Calculated properties

At the PBEsol+DMFT level, Cr₃Ni₁₂Zn in No. 123 shows a maximum long-time d-shell magnetic moment in the paramagnetic phase of 3.048 μB and a largest equal-time local magnetic moment of any d shell of 3.422 μB.
At the PBEsol+DMFT level, Ni₆In₂N in No. 225 shows a maximum long-time d-shell magnetic moment in the paramagnetic phase of 0.069 μB and a largest equal-time local magnetic moment of any d shell of 1.024 μB.
According to PBEsol+DMFT, a (100) thin film of Y₂Ni₂Sn (about 7 Å thick (on the ordered crystal's own axes), with Pt for the outermost Ni) has a maximum long-time d-shell magnetic moment in the paramagnetic phase of 0.042 μB, a largest equal-time local magnetic moment of any d shell of 0.998 μB and a quasiparticle mass enhancement of 1.062.
At the PBEsol+DMFT level, Ru2Ir3Co2 in C2/m shows a maximum long-time d-shell magnetic moment in the paramagnetic phase of 0.546 μB, a largest equal-time local magnetic moment of any d shell of 1.603 μB and a quasiparticle mass enhancement of 1.484.
At the PBEsol+DMFT level, Sr₂Mn₂SnO₈ in No. 12 shows a maximum long-time d-shell magnetic moment in the paramagnetic phase of 2.960 μB and a largest equal-time local magnetic moment of any d shell of 3.155 μB.
At the PBEsol+DMFT level, FePtMn₃Ni₃ in No. 6 shows a maximum long-time d-shell magnetic moment in the paramagnetic phase of 3.387 μB and a largest equal-time local magnetic moment of any d shell of 3.585 μB.
According to PBEsol+DMFT, the (110) surface of Hf2PdCu in P4/mmm (4.6 Å film) has a maximum long-time d-shell magnetic moment in the paramagnetic phase of 0.032 μB, a largest equal-time local magnetic moment of any d shell of 0.835 μB and a quasiparticle mass enhancement of 1.004.
According to PBEsol+DMFT, Fe₇Ni in No. 123 has a maximum long-time d-shell magnetic moment in the paramagnetic phase of 0.957 μB and a largest equal-time local magnetic moment of any d shell of 2.030 μB.